Computed values

DD-RSH-CAM run on ferroelectric lithium metatantalate (R3c, No. 161), interstitial Ar (remark: the guest may have taken a host atom's site) finished: distance from the Ar atom to its nearest neighbour, Li (charge +4) = 2.20 Å, distance from the Ar atom to its nearest neighbour, Li (charge +3) = 2.19 Å, distance from the Ar atom to its nearest neighbour, Li (charge +2) = 2.20 Å, distance from the Ar atom to its nearest neighbour, O (charge 0) = 2.41 Å